When Hᵢ in Pb₃TiO₅ in P2₁, #4 is calculated with derived from HSE06, and from the study of a defect (r2SCAN, against HSE06's band edges), the formation energy of H⁺ at hydrogen's donor level is 1.40 eV. We ran r2SCAN on Co₄Al₂₀C in P-42m, #111 (spin-restricted) and found that its volume is 15.2 Å³/atom. When VSi₂O₆ in C2/c, #15 is calculated with r2SCAN+U, the energy of a vacancy of O in a face is 5.37 eV. When CsAg₃Se₂ in C2/m, #12 is calculated with r2SCAN, the density is 6.43 g/cm³, the energy above competing phases is -18 meV/atom and the cohesive energy is 2.93 eV/atom.